DFT results

* CaO (calcia) (P6<sub>3</sub>/mmc): r2SCAN energy separation to the next conduction band at the CBM 3.18 eV, minimum VB1–VB2 splitting over states near the VBM 0.87 eV, hole effective mass in the lightest direction 0.41 m0, m<sub>h</sub>* along the heaviest direction 3.11 m0, depth of the highest opposite-spin valence state below the valence band maximum 0.00 eV, vertical energy spacing from the valence band edge to the next band below 1.09 eV
* HoSbO4 (P-1): r2SCAN+rVV10 energy separation to the next conduction band at the CBM 1.82 eV, minimum VB1–VB2 splitting over states near the VBM 0.11 eV, hole effective mass in the lightest direction 8.15 m0, m<sub>h</sub>* along the heaviest direction 20.83 m0, depth of the highest opposite-spin valence state below the valence band maximum 0.00 eV, vertical energy spacing from the valence band edge to the next band below 0.16 eV
* orthorhombic BeSiN2 (Pna21): r2SCAN energy separation to the next conduction band at the CBM 0.62 eV, minimum VB1–VB2 splitting over states near the VBM 0.00 eV, hole effective mass in the lightest direction 1.02 m0, m<sub>h</sub>* along the heaviest direction 2.64 m0, depth of the highest opposite-spin valence state below the valence band maximum 0.00 eV, vertical energy spacing from the valence band edge to the next band below 0.02 eV
* MgZn<sub>2</sub>Be<sub>3</sub>S<sub>6</sub> (Pna2<sub>1</sub>): r2SCAN energy separation to the next conduction band at the CBM 0.28 eV, minimum VB1–VB2 splitting over states near the VBM 0.00 eV, hole effective mass in the lightest direction 0.87 m0, m<sub>h</sub>* along the heaviest direction 1.63 m0, depth of the highest opposite-spin valence state below the valence band maximum 0.00 eV, vertical energy spacing from the valence band edge to the next band below 0.03 eV
* Li<sub>2</sub>HgCl<sub>4</sub> (Fd-3m): r2SCAN+rVV10 energy separation to the next conduction band at the CBM 0.30 eV, minimum VB1–VB2 splitting over states near the VBM 0.00 eV, hole effective mass in the lightest direction 1.77 m0, m<sub>h</sub>* along the heaviest direction 1.77 m0, depth of the highest opposite-spin valence state below the valence band maximum 0.00 eV, vertical energy spacing from the valence band edge to the next band below 0.00 eV
* Sr<sub>3</sub>C<sub>4</sub>Te (C2/m): r2SCAN energy separation to the next conduction band at the CBM 1.98 eV, minimum VB1–VB2 splitting over states near the VBM 0.55 eV, hole effective mass in the lightest direction 0.30 m0, depth of the highest opposite-spin valence state below the valence band maximum 0.00 eV, vertical energy spacing from the valence band edge to the next band below 0.64 eV
* ScSbO4 (P2/c): r2SCAN+rVV10 energy separation to the next conduction band at the CBM 1.27 eV, minimum VB1–VB2 splitting over states near the VBM 0.00 eV, hole effective mass in the lightest direction 1.79 m0, m<sub>h</sub>* along the heaviest direction 5.60 m0, depth of the highest opposite-spin valence state below the valence band maximum 0.00 eV, vertical energy spacing from the valence band edge to the next band below 0.56 eV
* BaSr2As2S6 (Cc): r2SCAN energy separation to the next conduction band at the CBM 0.29 eV, minimum VB1–VB2 splitting over states near the VBM 0.00 eV, hole effective mass in the lightest direction 1.90 m0, m<sub>h</sub>* along the heaviest direction 4.48 m0, depth of the highest opposite-spin valence state below the valence band maximum 0.00 eV, vertical energy spacing from the valence band edge to the next band below 0.16 eV
* GaAsO<sub>4</sub> (gallium orthoarsenate) (C222<sub>1</sub>): r2SCAN+rVV10 energy separation to the next conduction band at the CBM 2.80 eV, minimum VB1–VB2 splitting over states near the VBM 0.00 eV, hole effective mass in the lightest direction 3.47 m0, m<sub>h</sub>* along the heaviest direction 9.21 m0, depth of the highest opposite-spin valence state below the valence band maximum 0.00 eV, vertical energy spacing from the valence band edge to the next band below 0.38 eV
* KNaAg<sub>4</sub>V<sub>2</sub>O<sub>8</sub> (P-1): r2SCAN+rVV10 energy separation to the next conduction band at the CBM 0.90 eV, minimum VB1–VB2 splitting over states near the VBM 0.50 eV, hole effective mass in the lightest direction 0.96 m0, m<sub>h</sub>* along the heaviest direction 3.20 m0, depth of the highest opposite-spin valence state below the valence band maximum 0.00 eV, vertical energy spacing from the valence band edge to the next band below 0.73 eV